Formula & Space group & Case & Theory & Remark & Result \\
\hline
[Au(C$_2$H$_8$NO)(OH)(H$_2$O)$_2$]3+ in water & - & square planar, singlet, ligand bound by 1 amine N, protonated at alcohol O ×2; ligand, in any protonation state: ethanolamine & ωB97M-V/SMD//B3LYP-D4 with no outer waters & a structure keeps a stray imaginary mode & intrinsic atomic orbital charge on Au 1.50 e; intrinsic atomic orbital charge on the ethanolamine ligand 1.26 e; mean intrinsic atomic orbital charge per water ligand 0.26 e; intrinsic atomic orbital charge on the hydroxide ligand -0.29 e; intrinsic atomic orbital charge on the most positive H 0.475 e \\
an As dangling bond (backed by one As, one Ga and one In) with added H near the interface of Al2O3 on As-terminated In0.5Ga0.5As(001) & - & 0.9 Å into the In0.5Ga0.5As from interface 1, the upper As-terminated (001) face of In0.5Ga0.5As against Al2O3 & r2SCAN & one site in one model; one charge is only metastable; a lower structure may be missing; includes a wider rearrangement of the stack; the defect moves or rebonds away from this site; the same calculation in HSE06 missed its lab check & transition level above valence band of In0.5Ga0.5As (0/-2) 0.33 eV; transition level above valence band of In0.5Ga0.5As (-1/-2) -0.18 eV \\
amorphous In-Ga-Zn oxide (In:Ga:Zn = 5:1:6) & - & In atom (bonded to 5 O and 1 H; to 5 O without the defect; 2.02 Å from the defect) at an O vacancy holding two H (charge 0; as two H on metals; the missing O was bonded to 3 In; nearest metals In at 2.0 Å, In at 2.4 Å, In at 2.5 Å, In at 2.6 Å and In at 3.1 Å) & r2SCAN & such values missed their lab check, which had only other elements; a learned potential made the glass; includes a lasting rearrangement of the glass & quadrupole coupling C_Q of ¹¹⁵In -110 MHz; field-gradient asymmetry η 0.40 \\
bare Rh(111) & - & O atom (in CO; bonded to C) of the adsorbed product of the step W(CO)5* → W(CO)4* + CO* (earlier: W(CO)6 dissociates at its bond to CO), coverage 1.01 per nm² & PBEsol ΔSCF on r2SCAN+rVV10 geometries & its lab check passed, but had no case like this; the product may have lower forms & core-level O 1s binding energy (from the Fermi level, calibrated to one measured line) 530.45 eV \\
clean W(110) & - & reaction HfCpCl3 → Hf(C5H5)Cl2* + Cl* (HfCpCl3 = trichloro(cyclopentadienyl)hafnium) at a full inhibitor layer of (dimethylamino)trimethylsilane (bound by SiMe3(NMe2) → SiC5H14N* + ½ H2; 2.0 per nm²), less one molecule per cell,, 1.48 nm² surface unit cell, gas-phase pressure of 10 Pa & transition-state theory on rev-vdW-DF2//r2SCAN+rVV10 & not checked against measurements; an upper limit; with estimated vibrations & log10 of the reaction probability per collision (250 °C) 0.0 \\
Ir(111), with a quarter layer of O in fcc hollows (2×2) & - & Si atom (bonded to 2 F, and to O and Ir of the surface) of intact adsorbed SiF2, coverage 0.98 per nm² & RPBE ΔSCF on r2SCAN+rVV10 geometries & its lab check passed, but had no case like this; a bond of the surface opens & core-level Si 2p3/2 binding energy (from the Fermi level, calibrated to one measured line) 100.52 eV \\
O vacancy capturing one H in amorphous Ga-Zn-O (Ga:Zn = 1:5) & - & Ga–H–Zn bridge in charge state +1, Ga–H 1.62 Å, H–Zn 1.89 Å, min. H···O separation 2.74 Å & r2SCAN & a learned potential made the glass; this method's wavenumbers just missed their lab check & highest harmonic wavenumber of H 1681 cm-1; Bader charge of H -0.45 e \\
NiSi & Pnma & free-standing 1.09 nm diameter [100] nanowire, 40 atoms per repeat, as Ni20Si20 & RPBE on rescaled r2SCAN geometries & partly reconstructed from the ideal cut & density of states at the Fermi level 0.338 states/(eV atom) \\
diamond cubic elemental silicon & Fd$\bar{3}$m & Ge$_{Si}$–C$_{i}$ pair, charge +1, spin 1/2, about Cs symmetry, nucleus: Si with 1 C at 1.85 Å and 3 Si at 2.34 to 2.45 Å, 1.85 Å from the atom with the most spin & HSE06 & sensitive to the k-mesh & net spin on the atom (in its Voronoi cell) 0.012 electrons; net s spin on the atom (in its PAW sphere) -0.004 electrons; net p spin on the atom (in its PAW sphere) -0.009 electrons; net d spin on the atom (in its PAW sphere) 0.011 electrons \\
shorted BaTiO$_3$-based FeCAP (P4mm phase, (001) orientation) with V(001) electrodes & - & 17 cation planes thick, ending in TiO2, bcc V strained to fit the film, abrupt single-domain model, at the interface that the polarization points away from & r2SCAN+rVV10 & not checked against measurements; the electrode is strained by up to 5.9% & distance from the film's outermost cations to the electrode's first plane 2.10 Å; buckling of the electrode's first plane 0.01 Å; Bader charge of the nearer half of the electrode 3.90 e/nm²; mean Bader charge of the film's outermost O -1.29 e; greatest height of the film's O beyond its outermost cations 0.18 Å \\
O$_2$_i molecule in a-In-Ga-Zn-O at an In:Ga:Zn atomic ratio of 10:1:1 & - & void-adjacent site, q = 0 geometry: triplet O$_2$, d(O–In) = 2.64 Å, no metal bond on the second O, E$_F$ = E$_{CBM}$, referenced to gas-phase O$_2$ & r2SCAN & a learned potential made the glass; not checked against measurements, and a related check on crystals missed; without dispersion; one site in one model & formation energy (charge 0) 1.03 eV; formation energy (charge -1) 0.75 eV \\
isolated Re⁰–Pb⁰ atom pair & - & lowest-energy state found, zero impact parameter, as a function of c.m. collision energy & scalar-relativistic r2SCAN & not checked against measurements; lacks spin-orbit coupling, which matters here & distance of closest approach (at 1 eV) 2.072 Å; distance of closest approach (at 3 eV) 1.987 Å; distance of closest approach (at 10 eV) 1.814 Å; distance of closest approach (at 30 eV) 1.585 Å; distance of closest approach (at 100 eV) 1.296 Å \\